Crystal	Space group	System	Functional	Remark	Result
H/Ge(100)-(2×1) (1 ML, one H per dimer atom)	-	C atom (in C6H14N; bonded to H, N and 2 C; one of 2 alike) of the adsorbed product of the step Ge-H* + SiH3(NiPr2) → Ge-NiPr2* + SiH4, coverage 0.78 per nm²	HSE06 ΔSCF on r2SCAN+rVV10 geometries	not checked against measurements; the product may have lower forms	core-level C 1s binding-energy shift (relative to C bonded to H, N and 2 C in gaseous SiH3(NiPr2)) -1.24 eV
the aqueous cleavage of the Si-N bond of Si(NH2)3-NH2 (a cluster model of silicon nitride) by HF2⁻	-	4 further explicit waters, etchant at 1 mol/L, associative path	ωB97M-V/SMD//B3LYP-D4	this method missed its lab check; ωB97M-V's Si-N barriers are far below those from measured etch rates	gas-phase electronic contribution to ΔG‡ at 25 °C -1.5 kJ mol⁻¹; implicit solvation contribution to the free energy barrier at 25 °C -41.7 kJ mol⁻¹; contribution of the zero-point energy change to the free energy of activation at 25 °C 21.9 kJ mol⁻¹; thermal enthalpy term in the activation free energy at 25 °C -2.8 kJ mol⁻¹; entropic barrier −TΔS‡ at 25 °C 55.6 kJ mol⁻¹
OH-terminated amorphous SiO2 (4.1 OH nm⁻²)	-	band of the Si-O stretch of OH bonded to Si (mixed with the bend of OH bonded to Si; motion of the slab's own bonds; the higher in wavenumber of 2 such; one mode per cell) at the reacting site before the step O-H* + Hf(NEtMe)4 → O-Hf(NEtMe)3* + HNEtMe, 1.5 nm² cell	PBEsol	not checked against measurements; one small patch, and a learned potential made the glass	IR intensity per cell with the field normal to the surface 0.0 km/mol
Mo vacancy near the interface of h-BN on single-layer MoS2	-	3.1 Å into the monolayer MoS2 from interface 2, at a site bonded to 6 S	HSE06+D3(BJ)	one site in one model; one charge is only metastable; includes a wider rearrangement of the stack; the carrier is trapped on other atoms nearby; not converged with the cell's size; this method missed its lab check	configuration-coordinate difference ΔQ between the -2 and -3 charge states 1.4 amu^½ Å
ferroelectric lithium niobate	R3c, rhombohedral	Re-on-Li substitution (Re_Li)	r2SCAN with HSE06 band edges	spin-orbit coupling matters here, and is left out; less sure for a partly filled d or f shell; the host's gap is unsure	ε(3+/2+) − E_v 3.49 eV; E_c − ε(3+/2+) 1.54 eV; ε(2+/0) − E_v 3.71 eV; E_c − ε(2+/0) 1.32 eV
diffusion of the Si self-interstitial along the coincidence interface of tetragonal WSi2(110) with Ti-terminated TiN(111)	-	matched at 4:9 surface cells, rotated by 0.2°, TiN strained by 1.2% and 0.4%	PBEsol	the same calculation in r2SCAN missed its lab check; an idealized interface	defect segregation energy with respect to bulk WSi2 (negative = bound) -2.59 eV
adlayer of CH3O on Al/Cu-terminated θ-CuAl2(101)	-	1.41 nm² cell	RPBE//rev-vdW-DF2	not checked against measurements; the surface itself rearranges	adlayer energy of formation normalized per adsorbate, 4.3 adsorbates per nm², reference gases CH4, H2O and H2 0.50 eV; adlayer energy of formation normalized per adsorbate, 5.7 adsorbates per nm², reference gases CH4, H2O and H2 0.54 eV; adlayer energy of formation normalized per adsorbate, 8.5 adsorbates per nm², reference gases CH4, H2O and H2 0.79 eV
wurtzite GaN	P63mc	Fe on Ga's site next to interstitial N, charge +1, spin 5/2, about C1 symmetry, nucleus: Ga with 4 N at 1.93 to 1.96 Å, 3.17 Å from the atom with the most spin	PBEsol on HSE06 geometries	a state with opposed spins is lower; not HSE06's ground state	C_Q(⁶⁹Ga) 4.25 MHz; net spin within the atom's Voronoi cell 0.011 electrons
carbon	Fd-3m, cubic	N–B defect pair (N_C–B_C), charge -1, spin 1/2, about Cs symmetry, nucleus: C with 4 C at 1.53 to 1.55 Å, 2.36 Å from the atom with the most spin, mean of 2 alike	PBEsol on HSE06 geometries	-	isotropic HFCC for ¹³C 35.0 MHz; axial component b of the carbon-13 hyperfine tensor (A∥ = a + 2b) 2.19 MHz; net spin within the atom's Voronoi cell 0.026 electrons
unmodified RuAl (110) surface	-	ordered monolayer of the amine C6H7N (R-NH2 → RNH2*, R = phenyl), 3.19 molecules per nm², 2 per cell	BEEF-vdW on rev-vdW-DF2 geometries	this kind of calculation missed its lab check; r2SCAN+rVV10's magnetism here may be an artefact; such changes were mostly too negative; a ring has leant over, and binds through its carbons	work function shift ΔΦ on coating -1.84 eV
HfO2/GaN(0001) interface with a nearby nitrogen vacancy	-	3.5 Å into the GaN from interface 2, the N face, (000-1), of GaN against HfO2, at a site bonded to 4 Ga	HSE06	one site in one model	net spin moment, q = 0 1 μB; shortest Ga-Ga distance across the vacancy in charge state 0 2.93 Å; maximum on-site spin moment from Hirshfeld partitioning, on Ga, charge state 0 0.24 μB
a single Zr adatom at a close-packed step of Ta(110)	-	-	RPBE	-	energy change on moving from the terrace to the foot of the step -1.113 eV